Crystal; Symmetry; Functional; Theoretical Eg (direct) [eV]
monoclinic KCrGeS3; P21/m; DFT-HSE06; 1.64